Calculated properties

r²SCAN gives Zn₂SeTe [Pmm2] a mass density of 5.477 g/cm3, a mean NN distance of 2.531 Å, a length of lattice vector a of 4.176 Å, a b lattice parameter of 4.176 Å, a lattice parameter c of 17.59 Å and a ⟨dNN⟩ (Zn site, 4-fold coordination) of 2.553 Å.